Ba2RhIn (Amm2)
functional: r²SCAN
formation energy: -0.37 eV per atom

Ti8C5O3 (R-3m)
functional: r²SCAN
plasma frequency: 4.26 eV
rms Fermi velocity: 4.49 ×10⁵ m/s
resistivity times mean free path: 13.0 ×10⁻¹⁶ Ω m²
lowest plasma frequency: 3.44 eV
highest plasma frequency: 4.61 eV
resistivity times mean free path along best axis: 11.2 ×10⁻¹⁶ Ω m²

C15H14BrNO (P-1)
functional: r2SCAN+rVV10
distance to the next valence band: 0.02 eV

F1 Ni1 Sb1 (Pmn21)
functional: r²SCAN
shear modulus: 25.6 GPa
Young's modulus: 67.0 GPa
Poisson ratio: 0.31
density: 6.53 g/cm³
hydrostatic bulk modulus: 57.2 GPa
universal anisotropy index: 0.77